{"compound": "hexagonal TaPd3", "space_group": "P63/mmc", "system": "(0001) surface plane, 11.5 Å film", "method": "r²SCAN+SOC", "density of states within about 0.2 eV of the Fermi energy [states/eV per atom]": 0.491}
{"compound": "WMo2AlN4", "space_group": "P3m1", "system": "(11-20) surface, 7.4 Å film", "method": "r2SCAN meta-GGA", "remark": "doubtful: a missing or small moment may come from starting with too little spin, or none", "density of states within about 0.2 eV of the Fermi energy [states/eV per atom]": 0.294}
{"compound": "Sr2Pd3", "space_group": "Cmce", "method": "r2SCAN meta-GGA", "density of states within about 0.2 eV of the Fermi energy [states/eV per atom]": 0.236}
{"compound": "tetragonal Au4Ag5", "space_group": "I4/mmm", "system": "(110) surface plane, 12.2 Å film", "method": "DFT-LDA", "density of states within about 0.2 eV of the Fermi energy [states/eV per atom]": 0.301}
{"compound": "tetragonal RuPt", "space_group": "P4/mmm", "system": "(110) surface plane, 5.7 Å film", "method": "vdW-DF3-opt1", "density of states within about 0.2 eV of the Fermi energy [states/eV per atom]": 1.395}
{"compound": "V4N3", "system": "film, in (100) orientation,, about 8 Å thick", "method": "HSE06 hybrid DFT", "density of states within about 0.2 eV of the Fermi energy [states/eV per atom]": 0.414}
{"compound": "orthorhombic SrBiAs", "space_group": "Cmcm", "system": "(001) surface plane, 8.7 Å film", "method": "SG4", "remark": "doubtful: the cells may differ in a second way, such as a distortion that only some of them made, so their differences needn't come from the stated change", "density of states within about 0.2 eV of the Fermi energy [states/eV per atom]": 0.441}
{"compound": "ScAuAg", "system": "film, in (110) orientation,, about 7 Å thick", "method": "r2SCAN meta-GGA", "density of states within about 0.2 eV of the Fermi energy [states/eV per atom]": 0.648}
{"compound": "hexagonal BaAuSn", "space_group": "P63/mmc", "system": "(11-20) surface plane, 4.7 Å film", "method": "rev-vdW-DF2", "density of states within about 0.2 eV of the Fermi energy [states/eV per atom]": 1.175}
{"compound": "orthorhombic perovskite SrNbO3", "system": "(001) surface plane, 5.7 Å film", "method": "r2SCAN meta-GGA", "remark": "doubtful", "density of states within about 0.2 eV of the Fermi energy [states/eV per atom]": 0.422}
{"compound": "orthorhombic TaMn2Co3", "space_group": "Cmmm", "system": "(010) surface plane, 6.2 Å film", "method": "r2SCAN meta-GGA", "density of states within about 0.2 eV of the Fermi energy [states/eV per atom]": 0.587, "electron spin polarization in an energy window around E_F [%]": -11.01, "max. atomic spin moment m_s [μB]": 3.805}
{"compound": "tetragonal AgAl", "space_group": "P4/mmm", "system": "(100) surface plane, 12.8 Å film", "method": "HISS", "density of states within about 0.2 eV of the Fermi energy [states/eV per atom]": 0.296}
{"compound": "tetragonal YbMn2Ge2", "space_group": "I4/mmm", "system": "(100) surface plane, 5.8 Å film", "method": "HSE06 hybrid DFT", "density of states within about 0.2 eV of the Fermi energy [states/eV per atom]": 0.299, "electron spin polarization in an energy window around E_F [%]": 14.84, "max. atomic spin moment m_s [μB]": 3.614}
{"compound": "tetragonal LaAuZn2In", "space_group": "I-4m2", "system": "(100) surface plane, 6.5 Å film", "method": "HSE06 hybrid DFT", "remark": "doubtful", "density of states within about 0.2 eV of the Fermi energy [states/eV per atom]": 0.604}
{"compound": "monoclinic PdSnSe3", "space_group": "P21/m", "method": "LDA (VWN)", "density of states within about 0.2 eV of the Fermi energy [states/eV per atom]": 0.390}
{"compound": "tetragonal Mg2Ru2P", "space_group": "P4/mbm", "system": "(100) surface plane, 12.0 Å film", "method": "DFT-LDA", "density of states within about 0.2 eV of the Fermi energy [states/eV per atom]": 0.459}
{"compound": "Fe4CoAl", "system": "(110) film, about 8 Å thick, with Ga for the outermost Al", "method": "GGA-PBEsol", "density of states within about 0.2 eV of the Fermi energy [states/eV per atom]": 0.880, "electron spin polarization in an energy window around E_F [%]": -44.64, "max. atomic spin moment m_s [μB]": 2.725}
{"compound": "tetragonal HfFeGe", "space_group": "I4/mmm", "system": "(001) surface plane, 6.6 Å film", "method": "GGA-PBEsol", "density of states within about 0.2 eV of the Fermi energy [states/eV per atom]": 0.536, "max. atomic spin moment m_s [μB]": 0.000}
{"compound": "YbCuAs2", "space_group": "P4/nmm", "system": "(100) surface, 7.8 Å film", "method": "HSEsol", "density of states within about 0.2 eV of the Fermi energy [states/eV per atom]": 0.370}
{"compound": "monoclinic Co5Ni2", "space_group": "C2/m", "method": "r2SCAN meta-GGA", "density of states within about 0.2 eV of the Fermi energy [states/eV per atom]": 0.824, "electron spin polarization in an energy window around E_F [%]": -66.57, "max. atomic spin moment m_s [μB]": 1.956}
{"compound": "hexagonal Mg3Y3Ir2Au", "space_group": "P-62m", "system": "(10-10) surface plane, 12.7 Å film", "method": "r2SCAN meta-GGA", "density of states within about 0.2 eV of the Fermi energy [states/eV per atom]": 0.607}
{"compound": "tetragonal MgZn2Al2", "space_group": "I4/mmm", "system": "(100) surface plane, 9.7 Å film", "method": "TM", "remark": "doubtful", "density of states within about 0.2 eV of the Fermi energy [states/eV per atom]": 0.406}
{"compound": "tetragonal Rh2WO6", "space_group": "P42/mnm", "system": "(001) surface plane, 18.0 Å film", "method": "rev-vdW-DF2", "density of states within about 0.2 eV of the Fermi energy [states/eV per atom]": 0.440}
{"compound": "tetragonal ScRu2P2", "space_group": "I4/mmm", "system": "(100) surface plane, 6.0 Å film", "method": "r²SCAN+SOC", "density of states within about 0.2 eV of the Fermi energy [states/eV per atom]": 0.588}